DFT results

Compound & Space group & Functional & Result \\
\hline
HfN6Sc3Ti2 & C2/m & r²SCAN & N 2p electron count per atom (filled states) 4.2; nitrogen 2p band centre (filled states only, Fermi level at zero) -4.78 eV \\
Nb3MoRu2 & Cmmm & r²SCAN & Nb 4d electron count per atom (filled states) 4.0; niobium 4d band centre (filled states only, Fermi level at zero) -3.21 eV; Mo 4d electron count per atom (filled states) 5.3; molybdenum 4d band centre (filled states only, Fermi level at zero) -2.69 eV; Ru 4d electron count per atom (filled states) 7.2; ruthenium 4d band centre (filled states only, Fermi level at zero) -3.41 eV \\